Computed values

When W at the Ta position in C15 TaV2 (1-in-8 replacement) is calculated with PBE (remark: doubtful: it includes the strain energy of another functional's geometry), the energy of substitution is -0.05 eV.
We ran r2SCAN on Zn substituting for Al in MgAu2Al (space group P63/mmc) (1 in 8) and found that its energy of substitution is 0.36 eV.
When Pb at the Al position in aluminum gallium oxide AlGaO3 (space group P-1) (1-in-6 replacement) is calculated with PET-OMat-S (machine-learned potential), the energy of substitution is 7.10 eV.
We ran r2SCAN on S at the C position in rocksalt hafnium carbide (space group Fm-3m) (1-in-27 replacement) and found that its energy of substitution is -0.85 eV.
When Co at the Pt position in FePtNi6 intermetallic (space group Fm-3m) (1-in-4 replacement) is calculated with MACE-MPA-0 (machine-learned potential), the energy of substitution is 0.21 eV.
We ran r2SCAN+D3(BJ)-ATM on Ta at the Mo position in strontium zinc molybdenum oxide Sr2ZnMoO6 (space group I4/m) (1-in-4 replacement) and found that its energy of substitution is -1.41 eV.
When As at the Te position (site 3 of 3) in ordered MoSe0.5Te1.5 (space group P3m1) (1-in-12 replacement) is calculated with rev-vdW-DF2 (remark: doubtful), the energy of substitution is 0.69 eV.
We ran r2SCAN+D4 on Sb substituting for Te in Cd2SeTe (space group R3m) (under -1.2% of biaxial strain in the (0001) plane ({111} on the underlying cubic axes), 1 in 7) and found that its energy of substitution is 1.81 eV.